We ran r2SCAN+rVV10 on MgBi2 in C2/m and found that its absorption of a small sphere in water (400 to 700 nm) is 14 μm²/μm³ and its absorption of a small sphere in water (700 to 1350 nm) is 4.2 μm²/μm³.

We ran DFT-r2SCAN on Pd7Al2Sn in I4/mmm and found that its absorption of a small sphere in water (400 to 700 nm) is 19 μm²/μm³ and its absorption of a small sphere in water (700 to 1350 nm) is 4.2 μm²/μm³.

When TiPd5Sb in P4/mmm is calculated with DFT-r2SCAN, the absorption of a small sphere in water (400 to 700 nm) is 10 μm²/μm³ and the absorption of a small sphere in water (700 to 1350 nm) is 2.7 μm²/μm³.

We ran DFT-r2SCAN on Nb6InSb in Pm-3 and found that its absorption of a small sphere in water (400 to 700 nm) is 11 μm²/μm³ and its absorption of a small sphere in water (700 to 1350 nm) is 4.2 μm²/μm³.

We ran DFT-r2SCAN on Ca2Ni5C3 in P4/mbm and found that its absorption of a small sphere in water (400 to 700 nm) is 25 μm²/μm³ and its absorption of a small sphere in water (700 to 1350 nm) is 6.7 μm²/μm³.

When Pd5AuP2 in Immm is calculated with DFT-r2SCAN, the absorption of a small sphere in water (400 to 700 nm) is 22 μm²/μm³ and the absorption of a small sphere in water (700 to 1350 nm) is 4.8 μm²/μm³.

When MgIn2Al in P4mm is calculated with DFT-r2SCAN, the absorption of a small sphere in water (400 to 700 nm) is 3.0 μm²/μm³ and the absorption of a small sphere in water (700 to 1350 nm) is 0.80 μm²/μm³.

We ran DFT-r2SCAN on Ag2Ga5 in C2/m and found that its absorption of a small sphere in water (400 to 700 nm) is 7.2 μm²/μm³ and its absorption of a small sphere in water (700 to 1350 nm) is 1.9 μm²/μm³.

We ran DFT-r2SCAN on HfTcSn in I4/mmm and found that its absorption of a small sphere in water (400 to 700 nm) is 9.1 μm²/μm³ and its absorption of a small sphere in water (700 to 1350 nm) is 2.8 μm²/μm³.

We ran DFT-r2SCAN on Au5CdAl2 in Immm and found that its absorption of a small sphere in water (400 to 700 nm) is 18 μm²/μm³ and its absorption of a small sphere in water (700 to 1350 nm) is 2.8 μm²/μm³.

When SrRhPdSi2 in I-4m2 is calculated with DFT-r2SCAN, the absorption of a small sphere in water (400 to 700 nm) is 26 μm²/μm³ and the absorption of a small sphere in water (700 to 1350 nm) is 7.2 μm²/μm³.

We ran DFT-r2SCAN on YMg2Rh4Sn in R-3m and found that its absorption of a small sphere in water (400 to 700 nm) is 20 μm²/μm³ and its absorption of a small sphere in water (700 to 1350 nm) is 5.4 μm²/μm³.

We ran DFT-r2SCAN on CaAu3Sn2 in C2/m and found that its absorption of a small sphere in water (400 to 700 nm) is 15 μm²/μm³ and its absorption of a small sphere in water (700 to 1350 nm) is 4.0 μm²/μm³.

When La2Pd4CuSi3 in P-4m2 is calculated with DFT-r2SCAN, the absorption of a small sphere in water (400 to 700 nm) is 23 μm²/μm³ and the absorption of a small sphere in water (700 to 1350 nm) is 7.3 μm²/μm³.

We ran DFT-r2SCAN on EuH2 in P63/mmc and found that its absorption of a small sphere in water (400 to 700 nm) is 13 μm²/μm³ and its absorption of a small sphere in water (700 to 1350 nm) is 8.5 μm²/μm³.

We ran DFT-r2SCAN on Hf2Rh4Pt2B in I4/mmm and found that its absorption of a small sphere in water (400 to 700 nm) is 8.6 μm²/μm³ and its absorption of a small sphere in water (700 to 1350 nm) is 3.1 μm²/μm³.